Simulation summary

Task: estimate the r2SCAN+U, for its lowest face result for tetragonal La2CoO4 (No. 139).
Answer: surface energy 0.86 J/m²

Task: estimate the r2SCAN, for its lowest face result for Ti3ZnN (No. 63).
Answer: surface energy 1.94 J/m² and work function 4.00 eV

Q: What does r2SCAN, for its lowest face give for YZrN2 (No. 166)?
A: The surface energy is 1.35 J/m² and the work function is 1.72 eV.

Q: What does PBEsol, for its lowest face give for MgHf5N6 (C2/m)?
A: The surface energy is 1.66 J/m² and the work function is 2.13 eV.

Q: What does r2SCAN, for its lowest face give for HoPdGa4 (No. 63)?
A: The surface energy is 0.97 J/m² and the work function is 4.26 eV.

Task: estimate the r2SCAN, for its lowest face result for zirconium monosulfide (No. 129).
Answer: surface energy 0.35 J/m² and work function 3.35 eV

Q: What does r2SCAN, for its lowest face give for Zr2ZnIn3 (No. 65)?
A: The surface energy is 1.19 J/m² and the work function is 4.00 eV.

Task: estimate the r2SCAN+rVV10, for its lowest face result for La4ON2 (No. 166).
Answer: surface energy 0.66 J/m² and work function 3.31 eV

Q: What does r2SCAN+rVV10, for its lowest face give for Ba2ZnAs2 (No. 72)?
A: The surface energy is 0.47 J/m² and the ionisation energy of the face is 2.77 eV.

Task: estimate the r2SCAN, for its lowest face result for Fe3Ir8 (C2/m).
Answer: surface energy 2.31 J/m² and work function 5.22 eV

Q: What does r2SCAN+rVV10, for its lowest face give for Lu2SI2 (No. 166)?
A: The surface energy is 0.13 J/m² and the work function is 3.36 eV.

Task: estimate the r2SCAN, for its lowest face result for ScPt8 (No. 139).
Answer: surface energy 1.74 J/m² and work function 5.22 eV

Task: estimate the r2SCAN, for its lowest face result for AuTi5N4 (No. 166).
Answer: surface energy 1.46 J/m² and work function 3.33 eV

Q: What does r2SCAN+rVV10, for its lowest face give for CuZn2GaTe4 (No. 121)?
A: The surface energy is 0.47 J/m².

Q: What does r2SCAN, for its lowest face give for Sc5In2O2 (No. 74)?
A: The surface energy is 1.01 J/m² and the work function is 3.54 eV.

Q: What does r2SCAN, for its lowest face give for Ti3SnN2 (No. 194)?
A: The surface energy is 1.30 J/m² and the work function is 3.50 eV.

Task: estimate the r2SCAN, for its lowest face result for Hf3GaC (Cmcm).
Answer: surface energy 2.03 J/m² and work function 4.00 eV

Task: estimate the r2SCAN+rVV10, for its lowest face result for Ni4Sb3Te5 (No. 146).
Answer: surface energy 0.62 J/m² and work function 4.67 eV

Task: estimate the r2SCAN, for its lowest face result for pyrochlore ytterbium dititanate.
Answer: surface energy 1.31 J/m² and ionisation energy of the face 5.70 eV

Q: What does r2SCAN, for its lowest face give for Ti2NbC3 (No. 62)?
A: The surface energy is 1.63 J/m² and the work function is 3.91 eV.

Task: estimate the r2SCAN, for its lowest face result for Zr4Ga3Ge (No. 25).
Answer: surface energy 1.59 J/m² and work function 3.16 eV

Task: estimate the r2SCAN, for its lowest face result for HfNb2C2 (No. 71).
Answer: surface energy 2.18 J/m² and work function 3.75 eV

Task: estimate the r2SCAN, for its lowest face result for Zr2NbC3 (Pnma).
Answer: surface energy 1.56 J/m² and work function 3.49 eV

Task: estimate the r2SCAN, for its lowest face result for Ruddlesden-Popper Sr3Fe2O6.
Answer: surface energy 0.74 J/m² and ionisation energy of the face 3.69 eV